Q: What does r2SCAN give for CaAg3Sb2 (calcium silver antimonide) [#71]?
A: The avg. Bader charge (Ca) is 1.42 e, the avg. Bader charge (Ag) is -0.14 e and the avg. Bader charge (Sb) is -0.50 e.

Q: What does r²SCAN+U give for BaSmFe2O5 (barium samarium iron oxide) [#123]?
A: The avg. Bader charge (Ba) is 1.57 e, the avg. Bader charge (Sm) is 2.18 e, the avg. Bader charge (Fe) is 1.59 e and the avg. Bader charge (O) is -1.38 e.

Task: estimate the r2SCAN result for the Ni-Cu-Al compound Ni2Cu3Al [#65].
Answer: avg. Bader charge (Ni) -0.48 e, avg. Bader charge (Cu) -0.30 e and avg. Bader charge (Al) 1.88 e

Q: What does r2SCAN give for ZrGaAl [P-6m2]?
A: The avg. Bader charge (Zr) is 1.30 e, the avg. Bader charge (Ga) is -2.23 e and the avg. Bader charge (Al) is 0.93 e.

Task: estimate the r2SCAN result for V3Mo3Ru [P21/m].
Answer: avg. Bader charge (V) 0.70 e, avg. Bader charge (Mo) -0.23 e and avg. Bader charge (Ru) -1.42 e

Q: What does r2SCAN give for Zr4IrGa [I422]?
A: The avg. Bader charge (Zr) is 0.89 e, the avg. Bader charge (Ir) is -2.25 e and the avg. Bader charge (Ga) is -1.30 e.

Task: estimate the r2SCAN result for Zr3RhN (zirconium rhodium nitride) [#63].
Answer: avg. Bader charge (Zr) 1.42 e, avg. Bader charge (Rh) -2.31 e and avg. Bader charge (N) -1.95 e

Task: estimate the r2SCAN result for K4AtO6 [#167].
Answer: avg. Bader charge (K) 0.86 e, avg. Bader charge (At) 3.25 e and avg. Bader charge (O) -1.11 e

Q: What does r2SCAN give for half-Heusler TmNiSb?
A: The avg. Bader charge (Tm) is 1.56 e, the avg. Bader charge (Ni) is -0.76 e and the avg. Bader charge (Sb) is -0.80 e.

Q: What does r2SCAN give for the V-Au-Ga compound VAuGa [#12]?
A: The avg. Bader charge (V) is 0.82 e, the avg. Bader charge (Au) is -1.01 e and the avg. Bader charge (Ga) is 0.19 e.

Q: What does r²SCAN+rVV10 give for Ra6TeS5 [#12]?
A: The avg. Bader charge (Ra) is 1.48 e, the avg. Bader charge (Te) is -1.41 e and the avg. Bader charge (S) is -1.50 e.

Task: estimate the r2SCAN result for the Sr-Cu-In compound SrCu2In5 [#71].
Answer: avg. Bader charge (Sr) 1.40 e, avg. Bader charge (Cu) -0.50 e and avg. Bader charge (In) -0.08 e

Task: estimate the r2SCAN result for Ti3SnB (titanium tin boride) [#221].
Answer: avg. Bader charge (Ti) 1.26 e, avg. Bader charge (Sn) -1.52 e and avg. Bader charge (B) -2.27 e

Task: estimate the r2SCAN result for dinickel germanide (Ni2Ge) [#2].
Answer: avg. Bader charge (Ni) -0.09 e and avg. Bader charge (Ge) 0.19 e

Q: What does r²SCAN+U give for Y6NpO12 [R-3]?
A: The avg. Bader charge (Y) is 2.24 e, the avg. Bader charge (Np) is 2.82 e and the avg. Bader charge (O) is -1.35 e.

Task: estimate the r2SCAN result for La10In3Sb3 (lanthanum indium antimonide) [#189].
Answer: avg. Bader charge (La) 1.10 e, avg. Bader charge (In) -1.85 e and avg. Bader charge (Sb) -1.82 e

Q: What does r²SCAN+rVV10 give for the Sr-Ca-Pt compound Sr2CaPt [#63]?
A: The avg. Bader charge (Sr) is 1.05 e, the avg. Bader charge (Ca) is 0.60 e and the avg. Bader charge (Pt) is -2.69 e.

Q: What does r²SCAN+rVV10 give for CeAg2SnBr8 [P2/m]?
A: The avg. Bader charge (Ag) is 0.57 e, the avg. Bader charge (Ce) is 2.00 e, the avg. Bader charge (Sn) is 1.33 e and the avg. Bader charge (Br) is -0.56 e.

Q: What does r2SCAN give for NbFeAs [F-43m]?
A: The avg. Bader charge (Nb) is 1.21 e, the avg. Bader charge (Fe) is -0.43 e and the avg. Bader charge (As) is -0.78 e.

Q: What does r2SCAN give for the Y-Mn-Ru compound YMnRu [#74]?
A: The avg. Bader charge (Y) is 1.51 e, the avg. Bader charge (Mn) is -0.10 e and the avg. Bader charge (Ru) is -1.40 e.

Q: What does r2SCAN give for CaZn4Sn3 [P4/mmm]?
A: The avg. Bader charge (Ca) is 1.45 e, the avg. Bader charge (Zn) is 0.00 e and the avg. Bader charge (Sn) is -0.49 e.

Task: estimate the r2SCAN result for YIrF7 (yttrium iridium fluoride) [#14].
Answer: avg. Bader charge (Y) 2.45 e, avg. Bader charge (Ir) 2.24 e and avg. Bader charge (F) -0.67 e

Task: estimate the r2SCAN result for the Ba-In-Al compound BaIn3Al [#107].
Answer: avg. Bader charge (Ba) 1.25 e, avg. Bader charge (In) -0.54 e and avg. Bader charge (Al) 0.37 e

Q: What does r²SCAN+rVV10 give for C12H13CdNO6S2 [P21]?
A: The avg. Bader charge (N) is -1.34 e, the avg. Bader charge (H) is 0.10 e, the avg. Bader charge (Cd) is 1.36 e, the avg. Bader charge (C) is 0.28 e, the avg. Bader charge (O) is -1.31 e and the avg. Bader charge (S) is 1.59 e.